Computed values

Task: estimate the PBEsol result for Sn5Ge (F222) (-2% biaxial strain in the (001) plane).
Answer: lattice constant a 3.052 Å, b 7.898 Å, unit-cell edge length c 24.73 Å, calculated density 7.422 g cm⁻³, average nearest-neighbor distance 2.915 Å and shortest Ge nearest-neighbour distance 2.824 Å

Task: estimate the PBE result for LaBiGa2O6 (P-3m1).
Answer: direction-averaged hole mass mh (harmonic mean) 2.333 m₀